Calculated properties

NbVSe4 [#12] | rVV10 | mean nearest-neighbour (NN) distance of niobium for a coordination number of 6 2.620 Å | mean nearest-neighbour (NN) distance of vanadium for a coordination number of 6 2.560 Å
Ta3NbS8 [#44] | r2SCAN+D3(BJ) | mean nearest-neighbour (NN) distance of niobium for a coordination number of 6 2.472 Å
wolframite indium niobate | DFT (PBEsol) | mean nearest-neighbour (NN) distance of niobium for a coordination number of 6 2.000 Å
TaNbAgF12 [#1] | r2SCAN+D3(BJ) | mean nearest-neighbour (NN) distance of niobium for a coordination number of 6 1.917 Å
Ta3NbS10 [#1] | r2SCAN meta-GGA | mean nearest-neighbour (NN) distance of niobium for a coordination number of 6 2.509 Å
Sr2Ga2TaNbO10 [#2] | HSE06 hybrid DFT | mean nearest-neighbour (NN) distance of niobium for a coordination number of 6 1.974 Å
Sr4Nb3SbO14 [#8] | r2SCAN meta-GGA | mean nearest-neighbour (NN) distance of niobium for a coordination number of 6 2.010 Å | mean nearest-neighbour (NN) distance of antimony for a coordination number of 6 1.997 Å
Nb2S5 [#15] | r2SCAN meta-GGA | mean nearest-neighbour (NN) distance of niobium for a coordination number of 6 2.529 Å
Nb2AsP [#8] | r2SCAN meta-GGA | mean nearest-neighbour (NN) distance of niobium for a coordination number of 6 2.585 Å